rutile SnO2 (P42/mnm), Sc on Sn's site, net spin 1 μB at charge 0 and 0 μB at charge -1 | DD-r2SCAN | mass-weighted lattice relaxation ΔQ between the 0 and -1 charge states 3.14 amu^½ Å | max. atomic displacement, 0/-1 0.17 Å
β-gallium oxide, Mg–vacancy complex (MgGa–VGa), on the Ga site with 4 O neighbours at a mean 1.84 Å and the Ga site with 6 O neighbours at a mean 2.00 Å, net spin 1 μB at charge +1 and 2 μB at charge 0, in a metastable form at charge +1 and 0 | HSE06 (remark: the same atoms are lower as another defect; may be a broken-symmetry spin state; one charge is never the lowest (negative U); the pair isn't bound at some charges) | mass-weighted lattice relaxation ΔQ between the +1 and 0 charge states 2.38 amu^½ Å | max. atomic displacement, +1/0 0.13 Å
quartz-type germanium dioxide, Y at the Ge position (YGe), net spin 1 μB at charge +2 and 2 μB at charge +1 | HSE06 (remark: it has rearranged away from the named sites; the same atoms are lower as another defect; the spin is unsure; may be a broken-symmetry spin state) | mass-weighted lattice relaxation ΔQ between the +2 and +1 charge states 3.20 amu^½ Å | max. atomic displacement, +2/+1 0.26 Å
monoclinic hafnium oxide, Ti–vacancy complex (TiHf–VO), on the O site with 3 Hf neighbours at a mean 2.08 Å, net spin 1 μB at charge +1 and 2 μB at charge 0 | DD-r2SCAN | mass-weighted lattice relaxation ΔQ between the +1 and 0 charge states 2.80 amu^½ Å | max. atomic displacement, +1/0 0.20 Å
magnesium on the gallium site near the interface of a-Al2O3 on a-InGaZnO4, 0.2 Å into the amorphous InGaZnO4 from interface 2, at a site bonded to 5 O | HSE06 (remark: one site in one model; the glass itself may hold the carrier; involves a charge at which the stack's own anions bond to each other; this method missed its lab check; includes rebonding) | 1D configuration coordinate offset ΔQ, charge states +1/-1 11.0 amu^½ Å
hexagonal La2O3 (P-3m1), Ni on La's site, net spin 6 μB at charge +3 and 5 μB at charge +2 | HISS (remark: the same atoms are lower as another defect; the spin is unsure) | mass-weighted lattice relaxation ΔQ between the +3 and +2 charge states 3.61 amu^½ Å | max. atomic displacement, +3/+2 0.17 Å
anatase TiO2 (I41/amd), Co on Ti's site, net spin 1 μB at charge 0 and 2 μB at charge -1, in a metastable form at charge -1 | DD-r2SCAN (remark: the same atoms are lower as another defect; a lower electronic state was found) | mass-weighted lattice relaxation ΔQ between the 0 and -1 charge states 1.52 amu^½ Å | max. atomic displacement, 0/-1 0.13 Å
silicon-I, substitutional Tc impurity (TcSi), net spin 2 μB at charge +1 and 1 μB at charge 0 | HSE06 | mass-weighted lattice relaxation ΔQ between the +1 and 0 charge states 0.71 amu^½ Å | max. atomic displacement, +1/0 0.05 Å
alpha-Al2O3, Bi replacing Al, spin magnetic moments of 1 and 0 μB in charge states -1 and -2, respectively | HISS | mass-weighted lattice relaxation ΔQ between the -1 and -2 charge states 2.84 amu^½ Å | max. atomic displacement, -1/-2 0.27 Å
β-silicon nitride (P63/m), B–vacancy complex (BSi–VN), on the N site with 3 Si neighbours at a mean 1.73 Å, net spin 0 μB at charge +2 and 1 μB at charge +1 | r2SCAN (remark: one charge is never the lowest (negative U)) | mass-weighted lattice relaxation ΔQ between the +2 and +1 charge states 4.09 amu^½ Å | max. atomic displacement, +2/+1 0.52 Å
wurtzite aluminum nitride, B–vacancy complex (BAl–VN), net spin 0 μB at charge +3 and 1 μB at charge +2 | r2SCAN | mass-weighted lattice relaxation ΔQ between the +3 and +2 charge states 3.04 amu^½ Å | max. atomic displacement, +3/+2 0.40 Å
baddeleyite (zirconia), O interstitial (O_i), net spin 0 μB at charge 0 and 1 μB at charge -1 | r2SCAN (remark: one charge is never the lowest (negative U)) | mass-weighted lattice relaxation ΔQ between the 0 and -1 charge states 5.85 amu^½ Å | max. atomic displacement, 0/-1 0.99 Å
alpha-quartz silica, Hf–F complex (Hf_Si–F_i), net spin 0 μB at charge +1 and 1 μB at charge 0, in a metastable form at charge 0 | HISS (remark: it has rearranged away from the named sites; the same atoms are lower as another defect) | mass-weighted lattice relaxation ΔQ between the +1 and 0 charge states 19.50 amu^½ Å | max. atomic displacement, +1/0 1.35 Å
wurtzite gallium nitride (P63mc), B–Li complex (BGa–LiGa), net spin 1 μB at charge +1 and 0 μB at charge 0, in a metastable form at charge +1 | DD-r2SCAN (remark: the same atoms are lower as another defect) | mass-weighted lattice relaxation ΔQ between the +1 and 0 charge states 1.81 amu^½ Å | max. atomic displacement, +1/0 0.21 Å
4H-silicon carbide, P–vacancy complex (PC–VC), on the hexagonal site of C and the quasi-cubic site of C, net spin 0 μB at charge +1 and 1 μB at charge 0 | HISS (remark: one charge is never the lowest (negative U)) | mass-weighted lattice relaxation ΔQ between the +1 and 0 charge states 2.02 amu^½ Å | max. atomic displacement, +1/0 0.24 Å
interstitial hydrogen close to the interface of SiO2 with the (1-100) face of 4H-SiC, 5.6 Å into the amorphous SiO2 from interface 2, bonded to 1 O at charge +1, bonded to 1 O at charge -1 | HSE06 (remark: one site in one model; a metastable level; the H stays a proton, with its electrons on the stack's own atoms; this method missed its lab check; includes rebonding) | 1D configuration coordinate offset ΔQ, charge states +1/0 7.8 amu^½ Å
MgO (Fm-3m), Pd on Mg's site, net spin 2 μB at charge 0 and 1 μB at charge -1 | HISS | mass-weighted lattice relaxation ΔQ between the 0 and -1 charge states 1.52 amu^½ Å | max. atomic displacement, 0/-1 0.18 Å
near-interface Ga_Si in a-SiO2/a-InGaZnO4 (model 2), 2.8 Å into the amorphous SiO2 from interface 1, at a site bonded to 4 O | HSE06 (remark: one site in one model; involves a charge at which the stack's own anions bond to each other; this method missed its lab check; includes rebonding) | 1D configuration coordinate offset ΔQ, charge states +1/-1 12.3 amu^½ Å
disilicon dinitride oxide (Cmc21), B at the Si position (BSi), net spin 2 μB at charge +1 and 1 μB at charge 0 | HISS | mass-weighted lattice relaxation ΔQ between the +1 and 0 charge states 1.17 amu^½ Å | max. atomic displacement, +1/0 0.12 Å
C (Fd-3m), Sn on C's site next to interstitial H, net spin 1 μB at charge 0 and 0 μB at charge -1 | HISS (remark: the pair isn't bound at some charges) | mass-weighted lattice relaxation ΔQ between the 0 and -1 charge states 0.93 amu^½ Å | max. atomic displacement, 0/-1 0.20 Å
zinc-blende gallium arsenide, Os at the Ga position (OsGa), net spin 0 μB at charge +1 and 1 μB at charge 0 | HSE06 | mass-weighted lattice relaxation ΔQ between the +1 and 0 charge states 2.60 amu^½ Å | max. atomic displacement, +1/0 0.13 Å
an O vacancy near the interface of Hf0.5Zr0.5O2/SiO2 on Si(001), 0.6 Å into the amorphous SiO2 from interface 2, the first interface of SiO2 with Hf0.5Zr0.5O2, at a site bonded to 2 Si | HSE06 (remark: one site in one model; one charge is only metastable; the carrier is trapped on other atoms nearby; not converged with the cell's size; this method missed its lab check; includes rebonding) | 1D configuration coordinate offset ΔQ, charge states +1/0 18.6 amu^½ Å
HfZrO4 (Pc), Y on Zr's site next to a vacancy of O, on the O site with 1 Hf + 2 Zr neighbours at a mean 2.11 Å, net spin 0 μB at charge -1 and 1 μB at charge -2, in a metastable form at charge -1 | r2SCAN (remark: one charge is never the lowest (negative U); the pair isn't bound at some charges) | mass-weighted lattice relaxation ΔQ between the -1 and -2 charge states 2.17 amu^½ Å | max. atomic displacement, -1/-2 0.12 Å
zircon-type ZrSiO4, P at the Si position (PSi), net spin 1 μB at charge -2 and 0 μB at charge -3, in a metastable form at charge -2 | HISS (remark: it has rearranged away from the named sites; one charge is never the lowest (negative U)) | mass-weighted lattice relaxation ΔQ between the -2 and -3 charge states 3.70 amu^½ Å | max. atomic displacement, -2/-3 0.44 Å